- monoclinic Bi2Sr2O2Se3 [C2/m, monoclinic], (001) biaxial strain, ε = +1.5%: HSE06 cell length a 13.80 Å, lattice constant b 4.155 Å, c-axis lattice parameter 9.607 Å, crystal density 6.280 g/cm^3, average nearest-neighbor distance ⟨d_NN⟩ 2.454 Å, d_min(Sr–first shell) 2.485 Å
- monoclinic Si5H10N2Te2 [C2/c, monoclinic], P = 6 GPa: r2SCAN+rVV10 cell length a 10.90 Å, lattice constant b 9.593 Å, c-axis lattice parameter 8.635 Å, crystal density 3.200 g/cm^3, average nearest-neighbor distance ⟨d_NN⟩ 1.605 Å, average nearest-neighbor distance at the 2-coordinate Si site 1.473 Å
- tetragonal Fe2Lu2O3Se2 [I4/mmm, tetragonal]: PBEsol cell length a 3.798 Å, c-axis lattice parameter 18.21 Å, crystal density 8.439 g/cm^3, average nearest-neighbor distance ⟨d_NN⟩ 2.192 Å
- NiSi [C2/m]: r2SCAN cell length a 11.11 Å, lattice constant b 3.691 Å, c-axis lattice parameter 4.744 Å, crystal density 6.079 g/cm^3, average nearest-neighbor distance ⟨d_NN⟩ 2.315 Å, lattice angle β of the conventional cell 102.9 °; vs experiment: NiSi (Pnma): density = 5.93 g/cm³
- monoclinic GeCl2Br2 [C2/c, monoclinic]: HSE06+D3 cell length a 12.17 Å, lattice constant b 5.801 Å, c-axis lattice parameter 11.43 Å, crystal density 2.812 g/cm^3, average nearest-neighbor distance ⟨d_NN⟩ 2.179 Å, lattice angle β of the conventional cell 117.3 °
- trigonal RhScBaO6 [P-31c, trigonal], (0001) biaxial strain, ε = -2%: r2SCAN cell length a 5.236 Å, c-axis lattice parameter 11.58 Å, crystal density 4.604 g/cm^3, average nearest-neighbor distance ⟨d_NN⟩ 2.002 Å, d_min(Rh–first shell) 1.897 Å, maximum first-shell Rh–neighbour separation r_max 1.897 Å
- trigonal MoSiO2 [P3m1, trigonal], P = 4 GPa: r2SCAN+rVV10 cell length a 2.718 Å, c-axis lattice parameter 6.921 Å, crystal density 5.852 g/cm^3, average nearest-neighbor distance ⟨d_NN⟩ 1.884 Å, d_min(Si–first shell) 1.717 Å, maximum first-shell Si–neighbour separation r_max 1.717 Å
- triclinic Sn4Ge10SiC [P1, triclinic], (001) biaxial strain, ε = -1.5%: r2SCAN cell length a 6.887 Å, lattice constant b 8.027 Å, c-axis lattice parameter 8.187 Å, crystal density 5.527 g/cm^3, average nearest-neighbor distance ⟨d_NN⟩ 2.342 Å, d_min(C–first shell) 2.034 Å
- Ta4AlSn [I422]: r2SCAN cell length a 6.424 Å, c-axis lattice parameter 5.298 Å, crystal density 13.21 g/cm^3, average nearest-neighbor distance ⟨d_NN⟩ 2.731 Å
- rutile TaO2 [P42/mnm, tetragonal], (110) biaxial strain, ε = -3.6%: r2SCAN cell length a 4.917 Å, c-axis lattice parameter 2.750 Å, crystal density 10.65 g/cm^3, average nearest-neighbor distance ⟨d_NN⟩ 1.966 Å, d_min(O–first shell) 1.924 Å, maximum first-shell O–neighbour separation r_max 2.074 Å; vs experiment: unstrained TaO2 (rutile, P42/mnm): a = 4.71, c = 3.06 Å; unstrained TaO2 (tetragonal, P42/mnm): density = 10 g/cm³ (298 K)
- Co2Pt2NiAl [C2/m], spins parallel: PBEsol cell length a 8.240 Å, lattice constant b 3.690 Å, c-axis lattice parameter 5.216 Å, crystal density 13.17 g/cm^3, average nearest-neighbor distance ⟨d_NN⟩ 2.551 Å
- orthorhombic Ge5SiC4 [Imm2, orthorhombic], P = 6 GPa: r2SCAN cell length a 2.994 Å, lattice constant b 3.532 Å, c-axis lattice parameter 25.11 Å, crystal density 5.496 g/cm^3, average nearest-neighbor distance ⟨d_NN⟩ 1.956 Å, d_min(Ge–first shell) 1.900 Å
- Ir2SnPb7 [Cm], +1.5% biaxial strain in the (001) plane: r2SCAN cell length a 9.549 Å, lattice constant b 9.500 Å, c-axis lattice parameter 5.925 Å, crystal density 12.07 g/cm^3, average nearest-neighbor distance ⟨d_NN⟩ 2.853 Å, d_min(Sn–first shell) 2.726 Å
- reidite (ZrSiO4), P = 16 GPa: HSE06 cell length a 4.657 Å, c-axis lattice parameter 10.23 Å, crystal density 5.489 g/cm^3, average nearest-neighbor distance ⟨d_NN⟩ 1.710 Å, d_min(Si–first shell) 1.629 Å, maximum first-shell Si–neighbour separation r_max 1.629 Å; vs experiment: ZrSiO4 (reidite, scheelite type, I41/a) at ambient pressure: density = 5.16 g/cm³; ZrSiO4 (scheelite, I41/a) at ambient pressure: a = 4.712 Å
- TiVWCo9 [R3m], -1.2% biaxial strain in the (11-20) plane: r2SCAN cell length a 4.968 Å, c-axis lattice parameter 18.00 Å, crystal density 10.42 g/cm^3, average nearest-neighbor distance ⟨d_NN⟩ 2.420 Å, d_min(W–first shell) 2.478 Å, maximum first-shell W–neighbour separation r_max 2.524 Å
- HfFe5B2 [Immm]: r2SCAN cell length a 3.183 Å, lattice constant b 6.571 Å, c-axis lattice parameter 8.431 Å, crystal density 9.027 g/cm^3, average nearest-neighbor distance ⟨d_NN⟩ 2.218 Å
- orthorhombic ZnTa3N [Cmcm, orthorhombic], P = 2 GPa: r2SCAN cell length a 3.159 Å, lattice constant b 10.72 Å, c-axis lattice parameter 8.286 Å, crystal density 14.72 g/cm^3, average nearest-neighbor distance ⟨d_NN⟩ 2.253 Å, d_min(Zn–first shell) 2.618 Å
- tetragonal SnZrSe2S2 [P-4, tetragonal], P = 1.5 GPa: r2SCAN cell length a 5.614 Å, c-axis lattice parameter 10.84 Å, crystal density 4.199 g/cm^3, average nearest-neighbor distance ⟨d_NN⟩ 2.460 Å, d_min(Se–first shell) 2.535 Å, maximum first-shell Se–neighbour separation r_max 2.539 Å
- Ba2SrRuS6 [I4/m], at 1.5 GPa: PBEsol cell length a 6.424 Å, c-axis lattice parameter 11.39 Å, crystal density 4.633 g/cm^3, average nearest-neighbor distance ⟨d_NN⟩ 2.518 Å, d_min(Sr–first shell) 2.772 Å, maximum first-shell Sr–neighbour separation r_max 3.142 Å
- tetragonal Zn3Ni4Fe [P4/mmm, tetragonal], (001) biaxial strain, ε = +1%: PBEsol cell length a 2.627 Å, c-axis lattice parameter 13.18 Å, crystal density 8.887 g/cm^3, average nearest-neighbor distance ⟨d_NN⟩ 2.474 Å, d_min(Ni–first shell) 2.451 Å, maximum first-shell Ni–neighbour separation r_max 2.627 Å
- PtNi5Al6 [Cmmm]: r2SCAN cell length a 4.104 Å, lattice constant b 12.32 Å, c-axis lattice parameter 5.797 Å, crystal density 7.373 g/cm^3, average nearest-neighbor distance ⟨d_NN⟩ 2.475 Å
- Pb4Zn2S3Te3 [P3m1], at 3 GPa: r2SCAN cell length a 4.205 Å, c-axis lattice parameter 24.95 Å, crystal density 6.251 g/cm^3, average nearest-neighbor distance ⟨d_NN⟩ 2.628 Å, average nearest-neighbor distance at the 4-coordinate Pb site 2.915 Å
- hexagonal BiPbRb [P63mc, hexagonal], (11-20) biaxial strain, ε = +3%: HSE06 cell length a 4.795 Å, c-axis lattice parameter 13.85 Å, crystal density 6.195 g/cm^3, average nearest-neighbor distance ⟨d_NN⟩ 3.307 Å, d_min(Bi–first shell) 3.082 Å, maximum first-shell Bi–neighbour separation r_max 3.130 Å
- NbPt2S4Se2 [C2/m]: r2SCAN+D3(BJ) cell length a 18.16 Å, lattice constant b 3.565 Å, c-axis lattice parameter 5.650 Å, crystal density 6.987 g/cm^3, average nearest-neighbor distance ⟨d_NN⟩ 2.431 Å, lattice angle β of the conventional cell 91.39 °